Simulation summary

Within GGA-PBEsol, Cu on B's site in BN in F-43m (charge -2) (remark: from a small supercell, whose images affect the defect strongly) is found to have a direction-independent on-site spring constant k of copper of 23.5 eV/Å².